{"formula": "bare amorphous HfO2", "case": "surface Hf atom (bonded to 5 O, and to O of the adsorbate; 1.7 Å below the adsorbate-free surface's top heavy atom) beside intact adsorbed MeOH, coverage 0.84 per nm²", "xc": "PBEsol ΔSCF on r2SCAN+rVV10 geometries", "remark": "its lab check passed, but had no case like this; one small patch, and a learned potential made the glass; its calibration, in a metal, may not carry over; at best metastable, as a reacted form is lower; less sure for a transition metal in a compound", "binding energy Eb of the hafnium 4f7/2 level with respect to the vacuum level of the surface without adsorbates (calibrated to one measured line) [eV]": 21.95}